Calculations on S_P (next to 6 Mn and 3 Ni) in MnNiP (space group P6̄2m, No. 189) (1 of 9 replaced) with PET-OMat-S (machine-learned potential) yield a substitution energy of 1.0 eV.

Calculations on an atomically thin sheet of ordered W₀.₅Mo₀.₅O₃ (space group Pm, No. 6) (1L nanosheet) with r²SCAN (remark: doubtful) yield an electron affinity χ of 7.1 eV.

With DFT-LDA, we obtain for a (100) slab of boron thiophosphate (BPS₄) (space group I4̄, No. 82) (film 10.6 angstroms in thickness) an electron affinity χ of 3.2 eV.

Calculations on ordered PbTe₀.₅S₀.₅ (space group P4/mmm, No. 123) with PET-OMat-S (machine-learned potential) yield an E_f of -0.4 eV per atom.